First-principles data

formula; symmetry; method; volume [Å³/atom]
ScZr2Cu; P4mm; r2SCAN; 20.4